Computed values

DFT (LDA) gives a (100) superlattice of rutile TiO2 and SiO2 (1 and 3 cation planes in turn, stress-free, space group P2/m, the ideal rutile cell's axes, single domain at 0 K and fixed strain) (remark: the same calculation in r2SCAN+rVV10 missed its lab check; undoped rutile TiO2 comes out much too soft) a secant permittivity along the layer normal between ±1 MV/cm of 15.3, an out-of-plane ΔP at E = 1 MV/cm of 1.27 μC/cm² and a stored energy density U at 1 MV/cm along the stacking direction of 0.64 J/cm³.
DFT-PBEsol predicts that rutile TiO2 with 4 Ti replaced by Te in a supercell of 8 formula units (one quasi-random cell, stress-free, space group P1, the ideal rutile cell's axes a ≤ b, single domain at 0 K and fixed strain) (remark: the same calculation in r2SCAN+rVV10 missed its lab check; functionals give different forms of the rutile cell; the cell is polar, so this may be a frozen ferroelectric's response; undoped rutile TiO2 comes out much too soft) has a dielectric constant along c between fields of ±1 MV/cm of 48.6, a dielectric polarization induced by a c-axis bias of 1 MV/cm of the stiffer polarity of 4.06 μC/cm², a charged energy density at 1 MV/cm along c, in the less polarisable sense of 2.00 J/cm³, a polarization change ΔP from 0 to 1 MV/cm along the softer of the ±c directions of 4.37 μC/cm² and a dielectric energy storage density at 1 MV/cm along the more polarizable of the +c and −c directions of 2.21 J/cm³.